The band of the rock of CH3 bonded to N (mixed with the rock of CH3 bonded to C; the 2nd highest in wavenumber of 3 such; 5 modes per cell) at the reacting site after the step N-H* + Hf(NEtMe)4 → N-Hf(NEtMe)3* + HNEtMe on (NH2 + H)/AlN(10-10) at full coverage (one NH2 atop each surface Al, one H atop each surface N) (cell area 0.9 nm²) was studied in rev-vdW-DF2 (remark: the product may have lower forms), where its intensity-weighted band centre (harmonic) equals 1105 1/cm. The Ge_Zr defect in PZT 50/50 (Pb2ZrTiO6) in R3m was studied in HSE06 (remark: this charge state isn't settled), where its closest germanium–oxygen distance, charge state -2 equals 1.90 angstrom and its magnitude of the Ge displacement from its lattice site for defect charge -2 equals 0.33 angstrom. the reaction cyclo[C(CH2CH3)CH2CH2CH2CH2]* → cyclo[C(CH2CH3)CH2CH2CH2CH]* + H* on Ru(0001) was studied in r2SCAN+rVV10//rev-vdW-DF2 (remark: the same calculation in rev-vdW-DF2 missed its lab check; the saddle is mainly another motion than the bond's breaking), where its activation energy (Ea) relative to the adsorbed reactant state equals 0.21 eV. Within scalar-relativistic r2SCAN, an isolated pair of neutral Rb and Ta atoms (lowest electronic state found, classical scattering by the repulsive part of the potential, Rb striking Ta at rest, by laboratory energy) (remark: not checked against measurements) is found to have a nuclear stopping cross section per target atom at a projectile energy of 147 eV of 329 eV Å², a nuclear stopping cross section per target atom at a projectile energy of 442 eV of 623 eV Å², a nuclear stopping cross section per target atom at a projectile energy of 1472 eV of 1160 eV Å² and a nuclear stopping cross section per target atom at a projectile energy of 4417 eV of 1930 eV Å². A C atom (bonded to 3 H and N; one of 6 alike) of intact adsorbed SiH(NMe2)3 on RuAl(110) (clean surface) (coverage 1.00 × 10¹⁴ cm⁻²) was studied in PBEsol ΔSCF on r2SCAN+rVV10 geometries (remark: its lab check passed, but had no case like this; at best metastable, as a reacted form is lower; the hole is probably overscreened in this small cell), where its C 1s core-electron binding energy (CEBE) from EF on a scale anchored to one measured line equals 285.94 eV. An O atom (in C4H10O3P; bonded to P; accepting an H bond from O) of reacted BuPO3H2 (split into C4H10O3P (on Zr) and H (on O)) on hydroxylated (-111) face of monoclinic-phase ZrO2 bearing 4.5 bridging OH groups per square nanometer (coverage 0.75 × 10¹⁴ cm⁻²) was studied in HSE06 ΔSCF on r2SCAN+rVV10 geometries (remark: its lab check passed, but had no case like this; other products may be lower), where its EB(O 1s) (adsorbate-free surface E_vac = 0, calibrated to one experimental line) equals 535.62 eV and its ΔEB(O 1s) relative to the substrate line equals 0.98 eV. Within transition-state theory on r2SCAN+rVV10, a silicon adatom on silver (111) (remark: this method missed its lab check on barriers) is found to have a site-to-site jump frequency per path along the easiest direction at 25 °C of 1.4e+11 s⁻¹. The etch step (*Ge)2GeCl2 + HCl(g) → (*Ge)GeCl3 + *GeH (HCl breaking the Ge-Ge back bond; once the site has reacted with 1 HCl) on Ge(111), with one Cl on each top Ge atom (1.25 nm² cell) was studied in r2SCAN+rVV10 (remark: this method missed its lab check on barriers; a barrierless path may exist; a higher saddle may lie on the way; includes the strain of a crowded layer; other bonds change too; the product isn't quite the equation's; the saddle covers only a later part of the step; the saddle covers only part of the step), where its barrier height for the reverse reaction equals 1.17 eV.